First-principles data

Formula, Symmetry, System, Functional, Atomic volume [Å3/atom]
orthorhombic Zr3MoN4, Cmmm, external pressure of 3 GPa, PBEsol, 11.2
PdCo, P-3m1, -, PET-OMat-S (machine-learned potential), 13.3
orthorhombic ordered LiTa0.5Nb0.5O3, Amm2, ε_biax = +1.5% in the (100) plane, PET-OMat-S (machine-learned potential), 14.7
B1 YBi, -, -, LDA, 29.2